First-principles data

8H-carborundum, Pb_{Si} center (site 2 of 4), 12.5% Pb
functional: HSE06 hybrid DFT
lattice parameter a: 3.146 Å
cell length c: 20.74 Å
average distance from the dopant site to its 4 nearest neighbors: 2.144 Å
relative change in volume per atom: 8.268 %

MoSn2 [I4/mcm], Al substituting for Sn, 1 in 16
functional: r2SCAN meta-GGA
lattice parameter a: 6.773 Å
cell length c: 5.384 Å
average distance from the dopant site to its 15 nearest neighbors: 3.248 Å
relative change in volume per atom: -0.918 %

ordered Hg₀.₆Zn₀.₄Se [Cm, no. 8]
functional: r2SCAN meta-GGA
lattice parameter a: 14.00 Å
b lattice parameter: 4.200 Å
cell length c: 10.35 Å

Mo3S2SeTe3 [Cm], Fe substituting for Mo (next to 1 S, 2 Se and 3 Te), 1 in 15
functional: r2SCAN+rVV10
lattice parameter a: 13.59 Å
b lattice parameter: 3.372 Å
cell length c: 10.99 Å
average distance from the dopant site to its 6 nearest neighbors: 2.526 Å
relative change in volume per atom: -0.397 %

TiPt12Sn3 [P4/mmm]
functional: r2SCAN meta-GGA
lattice parameter a: 3.994 Å
cell length c: 16.04 Å

potassium iodate [R3, no. 146], S_{O} center (site 2 of 4), 1 in 24
functional: r2SCAN meta-GGA
lattice parameter a: 12.77 Å
cell length c: 7.976 Å
average distance from the impurity site to its closest neighbour: 2.296 Å
relative change in volume per atom: 4.167 %

Zn2SnSiAs4 [I-4], Ge substituting for Si, 1 in 4
functional: r2SCAN meta-GGA
lattice parameter a: 5.749 Å
cell length c: 11.37 Å
average distance from the dopant site to its 4 nearest neighbors: 2.443 Å
relative change in volume per atom: 0.612 %

Cu₄Ag₃ [I4mm, no. 107], Zn_{Cu} center (site 2 of 4), 25% Zn
functional: r2SCAN meta-GGA
lattice parameter a: 2.849 Å
cell length c: 24.68 Å
average distance from the dopant site to its 13 nearest neighbors: 2.731 Å
relative change in volume per atom: 2.134 %

Cu₂NiLa [R3m, no. 160]
functional: r2SCAN meta-GGA
lattice parameter a: 4.150 Å
cell length c: 14.43 Å
mass density: 7.516 g/cc
nearest-neighbor distance averaged over all atoms: 2.533 Å
shortest nearest-neighbor distance: 2.422 Å

In3Se2S [P3m1], I substituting for Se (site 1 of 4), 1 in 12
functional: r2SCAN+D3(BJ)
lattice parameter a: 4.007 Å
cell length c: 25.05 Å
average distance from the dopant site to its 3 nearest neighbors: 2.997 Å
relative change in volume per atom: 2.123 %

Y3ScIn4N8 [Cm]
functional: r2SCAN meta-GGA
lattice parameter a: 21.80 Å
b lattice parameter: 3.365 Å
cell length c: 5.795 Å

CuIn4AlO8 [F-43m]
functional: r2SCAN meta-GGA
lattice parameter a: 8.871 Å

La3NiCu3 [P-1], Fe substituting for Cu (next to 2 Cu), 1 in 12
functional: r2SCAN meta-GGA
lattice parameter a: 3.986 Å
b lattice parameter: 5.725 Å
cell length c: 15.00 Å
relative change in volume per atom: -0.155 %

HgMg₂S₃ [Fdd2, no. 43]
functional: HSE06 hybrid DFT
lattice parameter a: 8.115 Å
b lattice parameter: 24.34 Å
cell length c: 11.51 Å

Pt4NaNi11 [P4/mmm], middle pair
functional: r2SCAN meta-GGA
lattice parameter a: 7.368 Å
cell length c: 7.265 Å
shortest Na···Na pair distance d_min: 3.632 Å

IrGe4 [P3121], Zn substituting for Ge (site 2 of 3), 1 in 24
functional: r2SCAN meta-GGA
lattice parameter a: 6.227 Å
cell length c: 7.823 Å
average distance from the dopant site to its 4 nearest neighbors: 2.621 Å
relative change in volume per atom: 0.056 %